Relaxed structures from a DFT study of these cases:
- bis(ethylcyclopentadienyl)ruthenium adsorbed on a full inhibitor layer of (tert-butyl)(dimethylamino)dimethylsilane (bound by SiMe2(tBu)(NMe2) + H* → SiC6H15* + C2H7N; 2.1 per nm²) on amorphous SiO2 with 4.1 OH per nm²
- the reaction O-H* + Ru(EtCp)2 → O-Ru(EtCp)* + EtCpH (Ru(EtCp)2 = bis(ethylcyclopentadienyl)ruthenium) at a full inhibitor layer of (tert-butyl)(dimethylamino)dimethylsilane (bound by SiMe2(tBu)(NMe2) + H* → SiC6H15* + C2H7N; 2.1 per nm²) on amorphous SiO2 with 4.1 OH per nm²
- the reaction O-[C6H15Si]* + Ru(EtCp)2 → O-Ru(EtCp)* + [C6H15Si]EtCp (Ru(EtCp)2 = bis(ethylcyclopentadienyl)ruthenium) at a full inhibitor layer of (tert-butyl)(dimethylamino)dimethylsilane (bound by SiMe2(tBu)(NMe2) + H* → SiC6H15* + C2H7N; 2.1 per nm²) on amorphous SiO2 with 4.1 OH per nm²
- bis(ethylcyclopentadienyl)ruthenium adsorbed on a full inhibitor layer of (tert-butyl)(dimethylamino)dimethylsilane (bound by SiMe2(tBu)(NMe2) + H* → SiC6H15* + C2H7N; 2.1 per nm²), less one molecule per cell, on amorphous SiO2 with 4.1 OH per nm²
- the reaction O-H* + Ru(EtCp)2 → O-Ru(EtCp)* + EtCpH (Ru(EtCp)2 = bis(ethylcyclopentadienyl)ruthenium) at a full inhibitor layer of (tert-butyl)(dimethylamino)dimethylsilane (bound by SiMe2(tBu)(NMe2) + H* → SiC6H15* + C2H7N; 2.1 per nm²), less one molecule per cell, on amorphous SiO2 with 4.1 OH per nm²
- the reaction O-[C6H15Si]* + Ru(EtCp)2 → O-Ru(EtCp)* + [C6H15Si]EtCp (Ru(EtCp)2 = bis(ethylcyclopentadienyl)ruthenium) at a full inhibitor layer of (tert-butyl)(dimethylamino)dimethylsilane (bound by SiMe2(tBu)(NMe2) + H* → SiC6H15* + C2H7N; 2.1 per nm²), less one molecule per cell, on amorphous SiO2 with 4.1 OH per nm²

They can include metastable forms and reference structures, such as a clean host or a free molecule. Learned potentials proposed many of the starting structures, and made any amorphous part.

A slab (C12H40O60Si31), relaxed in r2SCAN+rVV10 with the first 34 atoms held:
143
Lattice="12.0481 0 0 -0.1842 12.0409 0 0 0 27.5" pbc="T T F"
H 6.495 8.504 6
H 1.397 2.37 6.221
H 5.891 4.253 6.189
H 11.44 11.547 6.235
O 0.269 11.591 6.618
O 0.771 2.226 6.933
O 8.161 3.645 7.092
H 10.633 4.226 7.212
Si 6.606 3.958 7.436
Si 6.571 8.685 7.449
Si 0.771 0.764 7.654
O 7.192 10.182 7.743
H 2.94 4.14 7.884
Si 9.444 3.98 8.027
O 5.941 2.668 8.148
O 7.549 7.546 8.092
O 5.076 8.57 8.086
O 2.237 0.405 8.21
O 6.488 5.182 8.481
O 9.145 0.083 8.704
O 11.695 0.874 8.784
O 9.067 5.368 8.81
O 3.884 10.753 8.875
O 9.703 2.679 8.951
Si 7.654 6.183 8.968
Si 7.948 10.878 9
Si 3.326 0.06 9.347
Si 10.2 1.178 9.301
Si 4.285 9.267 9.312
O 8.806 9.659 9.647
O 2.968 8.441 9.835
O 6.863 11.426 10.101
O 5.329 9.28 10.562
O 2.308 11.819 10.685
Si 3.018 4.296 9.331
O 3.019 5.892 9.454
O 4.471 1.163 9.662
Si 5.366 2.513 9.669
O 4.388 3.747 9.99
O 1.813 3.595 10.16
O 7.305 6.436 10.524
Si 2.851 7.018 10.57
O 6.528 2.609 10.813
O 10.333 1.09 10.905
Si 9.2 9.471 11.214
O 1.408 6.779 11.271
O 11.731 3.262 11.54
O 10.678 10.01 11.506
O 4.139 7.024 11.572
Si 1.298 3.314 11.674
O 9.001 7.958 11.712
Si 7.102 11.479 11.703
O 9.037 3.169 11.778
Si 10.452 2.357 11.92
Si 4.964 8.395 11.908
Si 7.605 2.432 12.016
Si 7.654 7.081 11.955
Si 2.004 0.285 12.139
O 7.935 0.852 12.089
O 8.178 10.355 12.104
O 1.961 1.92 12.223
O 0.319 11.814 12.377
O 6.408 7.991 12.502
O 1.681 4.576 12.65
Si 1.161 6.127 12.744
O 5.849 11.268 12.701
O 3.966 9.248 12.845
Si 11.403 10.608 12.821
O 7.937 6 13.109
O 11.698 6.169 13.33
O 2.753 11.616 13.269
O 10.722 1.842 13.416
O 0.222 9.362 13.375
O 7.124 2.782 13.529
O 1.947 7.189 13.706
Si 3.362 10.264 13.949
O 10.325 11.263 13.869
Si 5.957 11.223 14.347
Si 1.149 8.464 14.362
H 7.989 10.279 14.406
Si 10.324 0.729 14.518
Si 8.285 6.295 14.68
O 9.68 7.133 14.724
Si 11.196 6.592 14.849
O 7.132 10.218 14.847
O 6.258 0.689 14.88
O 8.79 1.08 14.925
Si 7.367 1.853 14.861
O 2.284 9.487 14.88
O 4.566 10.673 14.933
H 1.83 2.279 15.074
H 4.538 4.09 15.134
H 6.978 8.051 15.224
O 8.608 4.907 15.439
O 7.11 7.114 15.424
O 0.121 7.784 15.412
H 7.945 4.251 15.721
O 11.24 0.826 15.807
H 0.744 3.495 15.765
H 10.461 4.863 15.949
O 11.301 5.341 15.861
C 1.377 2.638 16.004
H 5.416 5.381 15.964
C 4.823 4.476 16.117
O 7.117 2.793 16.153
H 1.9 11.595 16.23
H 4.212 1.347 16.421
H 2.19 2.992 16.642
H 3.903 4.77 16.627
Si 0.418 1.274 16.828
Si 5.749 3.183 17.081
C 1.297 11.816 17.112
C 4.717 1.654 17.337
H 0.695 10.93 17.329
H 9.94 2.747 17.438
H 5.315 0.809 17.685
H 11.251 3.881 17.821
H 6.994 5.785 17.948
H 1.991 11.964 17.943
H 8.309 4.61 18.041
H 3.95 1.851 18.092
C 10.709 3.002 18.176
H 10.079 0.312 18.341
C 11.654 1.826 18.438
C 7.401 4.959 18.536
C 6.387 3.826 18.733
H 7.866 2.225 18.943
C 10.855 0.658 19.03
H 4.727 5.22 19.046
H 1.263 3.114 19.057
H 10.193 3.283 19.101
H 11.31 11.847 19.271
C 0.683 2.268 19.436
C 7.049 2.679 19.508
C 5.195 4.364 19.537
H 7.697 5.362 19.512
H 1.376 1.458 19.677
H 4.426 3.604 19.7
H 6.333 1.893 19.759
H 10.36 0.973 19.956
H 0.217 2.588 20.375
H 7.468 3.055 20.448
H 5.536 4.698 20.523

A slab (C12H40O60Si31), relaxed in r2SCAN+rVV10 with the first 34 atoms held:
143
Lattice="12.0481 0 0 -0.1842 12.0409 0 0 0 27.5" pbc="T T F"
H 6.495 8.504 6
H 1.397 2.37 6.221
H 5.891 4.253 6.189
H 11.44 11.547 6.235
O 0.269 11.591 6.618
O 0.771 2.226 6.933
O 8.161 3.645 7.092
H 10.633 4.226 7.212
Si 6.606 3.958 7.436
Si 6.571 8.685 7.449
Si 0.771 0.764 7.654
O 7.192 10.182 7.743
H 2.94 4.14 7.884
Si 9.444 3.98 8.027
O 5.941 2.668 8.148
O 7.549 7.546 8.092
O 5.076 8.57 8.086
O 2.237 0.405 8.21
O 6.488 5.182 8.481
O 9.145 0.083 8.704
O 11.695 0.874 8.784
O 9.067 5.368 8.81
O 3.884 10.753 8.875
O 9.703 2.679 8.951
Si 7.654 6.183 8.968
Si 7.948 10.878 9
Si 3.326 0.06 9.347
Si 10.2 1.178 9.301
Si 4.285 9.267 9.312
O 8.806 9.659 9.647
O 2.968 8.441 9.835
O 6.863 11.426 10.101
O 5.329 9.28 10.562
O 2.308 11.819 10.685
Si 3.017 4.296 9.331
O 3.019 5.892 9.454
O 4.471 1.163 9.661
Si 5.365 2.514 9.668
O 4.387 3.747 9.989
O 1.811 3.596 10.16
O 7.304 6.436 10.524
Si 2.852 7.018 10.57
O 6.527 2.611 10.813
O 10.332 1.09 10.905
Si 9.2 9.471 11.214
O 1.409 6.78 11.27
O 11.73 3.261 11.542
O 10.678 10.009 11.504
O 4.138 7.024 11.572
Si 1.297 3.314 11.674
O 8.999 7.959 11.712
Si 7.102 11.479 11.703
O 9.036 3.169 11.777
Si 10.451 2.357 11.921
Si 4.963 8.396 11.908
Si 7.604 2.433 12.015
Si 7.654 7.08 11.956
Si 2.004 0.285 12.14
O 7.933 0.853 12.088
O 8.178 10.356 12.104
O 1.961 1.92 12.222
O 0.319 11.813 12.376
O 6.407 7.99 12.503
O 1.68 4.576 12.649
Si 1.161 6.127 12.743
O 5.848 11.267 12.701
O 3.964 9.249 12.843
Si 11.403 10.608 12.82
O 7.939 5.999 13.109
O 11.697 6.171 13.326
O 2.751 11.618 13.272
O 10.718 1.841 13.416
O 0.222 9.363 13.376
O 7.123 2.783 13.528
O 1.947 7.189 13.704
Si 3.361 10.265 13.948
O 10.322 11.262 13.865
Si 5.956 11.224 14.347
Si 1.149 8.463 14.362
H 7.987 10.28 14.404
Si 10.318 0.727 14.516
Si 8.288 6.288 14.681
O 9.681 7.127 14.728
Si 11.198 6.588 14.848
O 7.131 10.22 14.847
O 6.253 0.691 14.878
O 8.784 1.076 14.923
Si 7.364 1.853 14.86
O 2.285 9.485 14.879
O 4.566 10.672 14.932
H 4.525 4.03 15.103
H 1.901 2.22 15.178
H 6.973 8.039 15.221
O 8.612 4.899 15.436
O 7.11 7.105 15.426
O 0.121 7.782 15.411
H 7.946 4.246 15.72
O 11.232 0.822 15.806
H 0.767 3.441 15.777
O 11.315 5.334 15.854
H 5.378 5.35 15.914
H 10.48 4.851 15.953
C 1.39 2.593 16.071
C 4.798 4.439 16.08
O 7.117 2.793 16.152
H 1.746 11.47 16.238
H 4.215 1.314 16.455
H 3.87 4.726 16.58
H 2.159 2.967 16.751
Si 0.387 1.242 16.863
Si 5.741 3.179 17.072
C 1.236 11.766 17.155
C 4.741 1.632 17.355
H 10.016 2.907 17.42
H 0.631 10.916 17.479
H 5.368 0.801 17.683
H 11.4 3.906 17.901
H 6.939 5.817 17.909
H 2.008 11.938 17.908
H 8.274 4.666 18.026
H 3.995 1.813 18.134
H 9.876 0.465 18.221
C 10.77 3.067 18.2
C 11.59 1.799 18.455
C 7.357 5.006 18.51
C 6.362 3.859 18.715
C 10.656 0.69 18.953
H 7.873 2.294 18.957
H 4.674 5.226 18.998
H 10.235 3.36 19.111
H 1.298 2.875 19.202
H 11.011 11.804 19.165
C 0.604 2.093 19.522
C 7.039 2.735 19.51
C 5.155 4.386 19.505
H 7.64 5.426 19.483
H 4.4 3.614 19.676
H 1.186 1.203 19.773
H 6.339 1.935 19.763
H 10.162 1.003 19.88
H 0.126 2.442 20.444
H 7.44 3.131 20.45
H 5.484 4.742 20.488

A slab (C26H58O60RuSi31), relaxed in r2SCAN+rVV10 with the first 34 atoms held:
176
Lattice="12.0481 0 0 -0.1842 12.0409 0 0 0 30" pbc="T T F"
H 6.495 8.504 6
H 1.397 2.37 6.221
H 5.891 4.253 6.189
H 11.44 11.547 6.236
O 0.269 11.591 6.618
O 0.771 2.226 6.933
O 8.161 3.645 7.092
H 10.633 4.226 7.212
Si 6.606 3.958 7.436
Si 6.571 8.685 7.449
Si 0.771 0.764 7.654
O 7.192 10.182 7.744
H 2.94 4.14 7.884
Si 9.444 3.98 8.027
O 5.941 2.668 8.148
O 7.549 7.546 8.092
O 5.076 8.57 8.086
O 2.237 0.405 8.21
O 6.488 5.182 8.481
O 9.145 0.083 8.704
O 11.695 0.874 8.784
O 9.067 5.368 8.81
O 3.884 10.753 8.875
O 9.703 2.679 8.951
Si 7.654 6.183 8.968
Si 7.948 10.878 9.001
Si 3.326 0.06 9.346
Si 10.2 1.178 9.301
Si 4.285 9.267 9.312
O 8.806 9.659 9.647
O 2.968 8.441 9.835
O 6.863 11.426 10.101
O 5.329 9.28 10.562
O 2.308 11.819 10.685
Si 3.001 4.314 9.339
O 2.949 5.905 9.513
O 4.467 1.172 9.666
Si 5.362 2.525 9.672
O 4.383 3.764 9.98
O 1.801 3.604 10.169
O 7.331 6.449 10.528
Si 2.811 7.04 10.63
O 6.524 2.627 10.824
O 10.354 1.105 10.903
Si 9.232 9.484 11.198
O 1.401 6.797 11.415
O 10.716 10.048 11.393
O 11.755 3.281 11.599
O 4.131 7.04 11.596
Si 1.325 3.346 11.699
O 9.041 7.979 11.712
Si 7.127 11.478 11.696
O 9.056 3.171 11.78
Si 10.473 2.362 11.933
Si 4.983 8.397 11.911
Si 7.621 2.438 12.012
Si 7.698 7.09 11.96
Si 2.043 0.333 12.13
O 7.95 0.857 12.065
O 8.218 10.369 12.098
O 2.021 1.96 12.222
O 0.345 11.895 12.363
O 6.431 7.986 12.499
O 1.744 4.581 12.691
Si 11.475 10.621 12.699
O 5.887 11.248 12.705
O 3.993 9.276 12.839
Si 1.202 6.115 12.909
O 8.028 6.015 13.099
O 0.403 9.397 13.102
O 2.826 11.695 13.247
O 10.732 1.801 13.415
O 7.168 2.755 13.543
O 11.847 6.028 13.721
O 2.008 7.238 13.802
O 10.365 11.183 13.769
Si 3.409 10.329 13.914
Si 1.185 8.584 14.268
H 8.001 10.189 14.348
Si 6.008 11.196 14.347
Si 10.352 0.629 14.456
Si 8.401 6.232 14.684
O 9.758 7.108 14.797
O 2.288 9.615 14.833
O 7.172 10.18 14.844
O 6.303 0.66 14.877
O 8.83 0.981 14.901
Si 7.433 1.804 14.854
H 1.73 2.024 14.917
H 4.598 3.697 14.87
O 4.604 10.676 14.934
Si 11.297 6.71 15.169
H 7.046 7.947 15.222
O 0.061 8.147 15.307
O 8.708 4.814 15.365
O 7.18 7.013 15.427
H 0.78 3.323 15.644
H 5.369 5.12 15.584
O 11.289 0.617 15.735
H 8.036 4.204 15.698
C 4.81 4.209 15.814
C 1.383 2.438 15.869
O 7.191 2.705 16.176
H 3.854 4.508 16.246
H 2.46 6.541 16.152
H 2.277 2.746 16.415
H 2.122 11.592 16.45
H 4.31 1.126 16.465
O 11.489 5.926 16.526
Si 0.414 1.129 16.769
Si 5.748 3.092 16.968
H 5.008 7.93 16.953
H 2.864 9.227 17.03
H 9.95 2.634 17.114
H 10.773 9.102 17.051
C 2.315 6.454 17.218
H 0.743 10.782 17.175
C 1.318 11.712 17.177
C 4.791 1.537 17.352
H 1.461 4.391 17.443
H 9.487 6.822 17.532
H 11.187 3.791 17.598
H 6.719 5.837 17.56
H 5.26 9.546 17.617
H 5.441 0.762 17.764
C 4.775 8.585 17.795
C 10.641 2.9 17.919
H 8.123 4.814 17.859
C 1.815 5.291 17.915
C 10.812 8.503 17.949
C 3.258 8.767 17.935
H 9.924 0.266 18.067
H 4.014 1.749 18.093
C 2.597 7.453 18.174
H 1.787 11.822 18.158
C 11.541 1.72 18.301
C 7.163 5.133 18.268
Ru 0.39 6.866 18.278
C 9.761 7.492 18.346
C 6.244 3.948 18.569
H 4.495 5.247 18.661
H 8.838 7.98 18.706
H 5.207 8.137 18.693
C 10.658 0.575 18.816
H 10.034 3.177 18.786
H 3.037 9.444 18.765
H 7.828 2.502 19.003
C 11.658 8.772 19.028
H 1.195 2.872 19.06
H 0.306 9.593 19.118
H 11.059 11.735 19.096
H 7.361 5.685 19.193
C 4.986 4.48 19.262
C 1.789 5.566 19.301
C 0.47 2.132 19.405
C 10.54 6.785 19.439
C 6.96 2.953 19.49
H 4.254 3.695 19.473
C 2.231 6.919 19.455
H 9.509 4.932 19.621
H 10.107 0.901 19.706
H 1.03 1.275 19.791
H 6.294 2.147 19.81
C 11.48 7.708 19.975
H 1.483 4.893 20.087
H 11.971 2.572 20.249
H 5.258 4.94 20.221
C 10.021 5.647 20.261
H 7.314 3.466 20.393
H 2.326 7.454 20.389
H 10.863 5.112 20.713
H -0.083 7.629 20.938
H 8.239 6.695 20.952
C 9.074 6.126 21.366
H 8.66 5.282 21.923
H 9.595 6.776 22.072

A slab (C19H48O60RuSi31), relaxed in r2SCAN+rVV10 with the first 34 atoms held:
159
Lattice="12.0481 0 0 -0.1842 12.0409 0 0 0 30" pbc="T T F"
H 6.495 8.504 6
H 1.397 2.37 6.221
H 5.891 4.253 6.189
H 11.44 11.547 6.235
O 0.269 11.591 6.618
O 0.771 2.226 6.933
O 8.161 3.645 7.092
H 10.633 4.226 7.212
Si 6.606 3.958 7.436
Si 6.571 8.685 7.449
Si 0.771 0.764 7.654
O 7.192 10.182 7.744
H 2.94 4.14 7.884
Si 9.444 3.98 8.027
O 5.941 2.668 8.148
O 7.549 7.546 8.092
O 5.076 8.57 8.086
O 2.237 0.405 8.21
O 6.488 5.182 8.481
O 9.145 0.083 8.704
O 11.695 0.874 8.784
O 9.067 5.368 8.81
O 3.884 10.753 8.875
O 9.703 2.679 8.951
Si 7.654 6.183 8.968
Si 7.948 10.878 9.001
Si 3.326 0.06 9.346
Si 10.2 1.178 9.301
Si 4.285 9.267 9.312
O 8.806 9.659 9.647
O 2.968 8.441 9.835
O 6.863 11.426 10.101
O 5.329 9.28 10.562
O 2.308 11.819 10.685
Si 3.006 4.298 9.333
O 2.982 5.892 9.473
O 4.468 1.167 9.662
Si 5.361 2.519 9.668
O 4.381 3.754 9.984
O 1.804 3.586 10.16
O 7.312 6.443 10.525
Si 2.844 7.024 10.587
O 6.519 2.623 10.816
O 10.336 1.093 10.904
Si 9.211 9.474 11.21
O 1.415 6.802 11.324
O 10.695 10.009 11.486
O 11.727 3.27 11.552
O 4.145 7.022 11.572
Si 1.294 3.316 11.677
O 9.012 7.965 11.713
Si 7.109 11.477 11.701
O 9.031 3.171 11.778
Si 10.446 2.361 11.92
Si 4.973 8.392 11.906
Si 7.597 2.438 12.017
Si 7.668 7.083 11.96
Si 2.017 0.288 12.142
O 7.926 0.857 12.077
O 8.198 10.367 12.1
O 1.958 1.921 12.224
O 0.343 11.797 12.395
O 6.416 7.992 12.503
O 1.691 4.574 12.653
O 5.863 11.245 12.705
Si 1.17 6.119 12.787
O 3.961 9.242 12.836
Si 11.415 10.592 12.81
O 7.963 6.003 13.104
O 2.789 11.635 13.264
O 10.717 1.824 13.406
O 11.712 6.144 13.392
O 0.224 9.332 13.357
O 7.116 2.773 13.533
O 1.947 7.18 13.766
Si 3.384 10.275 13.936
O 10.334 11.237 13.857
Si 1.166 8.488 14.369
H 8.02 10.299 14.44
Si 5.975 11.21 14.351
Si 10.31 0.706 14.494
Si 8.312 6.233 14.69
O 9.707 7.075 14.768
O 6.235 0.683 14.87
O 8.766 1.016 14.876
Si 7.366 1.828 14.853
H 1.571 2.373 14.923
Si 11.22 6.548 14.918
O 2.292 9.519 14.87
O 7.155 10.221 14.861
O 4.588 10.643 14.934
H 4.776 3.972 15.008
H 7.02 7.998 15.235
O 8.626 4.83 15.384
O 7.134 7.06 15.435
O 0.118 7.872 15.458
H 7.977 4.197 15.727
O 11.199 0.814 15.797
C 1.297 2.688 15.935
H 0.713 3.609 15.866
H 5.42 5.332 15.929
C 4.886 4.382 16.017
O 11.589 5.529 16.073
H 1.906 11.732 16.063
O 7.158 2.727 16.176
H 3.879 4.591 16.381
H 4.239 1.308 16.467
H 2.233 2.907 16.453
Si 0.385 1.307 16.777
C 1.321 11.883 16.971
Si 5.79 3.149 17.078
H 0.749 10.97 17.146
Ru 0.794 6.648 17.235
H 3.641 6.675 17.225
C 4.745 1.635 17.376
H 2.867 9.431 17.385
H 9.944 2.801 17.472
H 5.344 0.797 17.738
H 11.29 3.871 17.821
H 2.031 12.004 17.79
H 7.008 5.786 17.904
C 2.79 6.63 17.89
H 2.339 4.424 18.016
H 8.342 4.632 17.979
H 3.981 1.849 18.129
H 9.98 0.36 18.19
C 10.738 3.008 18.197
C 2.096 5.435 18.306
C 11.627 1.78 18.414
C 2.646 9.167 18.422
C 7.438 4.968 18.489
C 2.168 7.759 18.502
C 6.438 3.827 18.713
H 1.847 9.832 18.752
C 10.764 0.611 18.908
H 7.931 2.234 18.902
H 4.711 8.745 18.952
H 10.254 3.294 19.14
H 4.785 5.218 19.068
C 1.014 5.832 19.147
H 11.174 11.751 19.087
H 1.328 2.881 19.151
C 1.052 7.269 19.242
H 4.231 10.425 19.208
C 3.893 9.39 19.281
C 0.65 2.085 19.467
C 7.124 2.689 19.482
C 5.262 4.357 19.542
H 7.742 5.381 19.458
H 0.287 5.179 19.605
H 1.253 1.203 19.7
H 4.494 3.598 19.716
H 6.418 1.903 19.759
H 0.343 7.886 19.776
H 10.278 0.879 19.854
H 3.692 9.168 20.331
H 0.178 2.414 20.401
H 7.563 3.078 20.408
H 5.622 4.684 20.525

A slab (C12H40O60Si31), relaxed in r2SCAN+rVV10 with the first 34 atoms held:
143
Lattice="12.0481 0 0 -0.1842 12.0409 0 0 0 27.5" pbc="T T F"
H 6.495 8.504 6
H 1.397 2.37 6.221
H 5.891 4.253 6.189
H 11.44 11.547 6.235
O 0.269 11.591 6.618
O 0.771 2.226 6.933
O 8.161 3.645 7.092
H 10.633 4.226 7.212
Si 6.606 3.958 7.436
Si 6.571 8.685 7.449
Si 0.771 0.764 7.654
O 7.192 10.182 7.743
H 2.94 4.14 7.884
Si 9.444 3.98 8.027
O 5.941 2.668 8.148
O 7.549 7.546 8.092
O 5.076 8.57 8.086
O 2.237 0.405 8.21
O 6.488 5.182 8.481
O 9.145 0.083 8.704
O 11.695 0.874 8.784
O 9.067 5.368 8.81
O 3.884 10.753 8.875
O 9.703 2.679 8.951
Si 7.654 6.183 8.968
Si 7.948 10.878 9
Si 3.326 0.06 9.347
Si 10.2 1.178 9.301
Si 4.285 9.267 9.312
O 8.806 9.659 9.647
O 2.968 8.441 9.835
O 6.863 11.426 10.101
O 5.329 9.28 10.562
O 2.308 11.819 10.685
Si 3.018 4.296 9.33
O 3.024 5.892 9.451
O 4.472 1.162 9.661
Si 5.365 2.513 9.668
O 4.386 3.745 9.991
O 1.81 3.598 10.16
O 7.305 6.436 10.524
Si 2.853 7.017 10.567
O 6.528 2.611 10.811
O 10.331 1.089 10.905
Si 9.198 9.472 11.215
O 1.409 6.775 11.263
O 11.73 3.258 11.544
O 10.675 10.012 11.508
O 4.139 7.023 11.571
Si 1.297 3.313 11.674
O 8.999 7.959 11.713
Si 7.1 11.481 11.703
O 9.037 3.169 11.782
Si 10.451 2.355 11.924
Si 4.963 8.395 11.908
Si 7.603 2.434 12.015
Si 7.654 7.081 11.956
Si 2.004 0.285 12.139
O 7.932 0.853 12.089
O 8.175 10.356 12.105
O 1.963 1.92 12.221
O 0.318 11.815 12.377
O 6.407 7.991 12.503
O 1.679 4.575 12.649
Si 1.16 6.126 12.737
O 5.846 11.27 12.7
O 3.964 9.249 12.842
Si 11.403 10.61 12.823
O 7.937 6 13.109
O 11.695 6.174 13.317
O 2.749 11.616 13.272
O 10.719 1.839 13.42
O 0.222 9.365 13.376
O 7.116 2.785 13.525
O 1.946 7.187 13.7
Si 3.361 10.263 13.948
O 10.326 11.262 13.873
Si 5.953 11.227 14.346
Si 1.149 8.46 14.359
H 7.979 10.276 14.383
Si 10.311 0.728 14.521
Si 8.285 6.291 14.682
O 9.681 7.128 14.727
Si 11.197 6.586 14.84
O 7.132 10.226 14.844
O 6.243 0.694 14.879
O 8.774 1.075 14.914
Si 7.356 1.855 14.857
O 2.287 9.479 14.877
O 4.564 10.671 14.933
H 1.875 2.168 15.084
H 4.484 4.071 15.215
H 6.978 8.047 15.228
O 8.607 4.903 15.439
O 7.11 7.11 15.427
O 0.122 7.776 15.406
H 0.783 3.418 15.699
H 7.941 4.247 15.717
O 11.205 0.831 15.825
O 11.315 5.327 15.839
H 10.478 4.848 15.944
C 1.402 2.566 15.987
H 5.39 5.366 16.01
O 7.116 2.795 16.15
C 4.806 4.459 16.187
H 1.595 11.357 16.174
H 4.235 1.321 16.475
H 2.2 2.938 16.632
H 3.905 4.75 16.732
Si 0.404 1.245 16.835
Si 5.769 3.167 17.116
C 1.236 11.758 17.123
C 4.761 1.624 17.382
H 10.074 2.952 17.462
H 0.662 10.968 17.612
H 5.381 0.783 17.7
H 2.115 11.968 17.734
H 11.49 3.938 17.869
H 8.302 4.677 18.008
H 6.941 5.802 18.012
H 4.014 1.801 18.16
C 10.861 3.114 18.208
H 9.943 0.512 18.299
C 11.674 1.838 18.448
C 7.405 4.975 18.554
C 6.443 3.798 18.758
H 7.996 2.26 18.873
C 10.747 0.749 19.001
H 1.415 2.912 19.114
H 10.369 3.428 19.136
H 4.737 5.111 19.166
H 11.1 11.865 19.221
C 0.734 2.131 19.467
C 7.179 2.661 19.478
H 7.729 5.357 19.529
C 5.263 4.268 19.62
H 1.326 1.24 19.692
H 6.508 1.836 19.729
H 4.536 3.47 19.8
H 10.284 1.091 19.934
H 0.298 2.482 20.409
H 7.613 3.029 20.414
H 5.63 4.599 20.598
